Computed values

Calculations on gaseous PBr2⁻ (singlet, anion of: phosphorus dibromide) with ωB97X-D3(BJ) yield a phosphorus–bromine distance (centre to ligand) of 2.300 angstrom and a Br–P–Br interatomic angle of 99 degrees.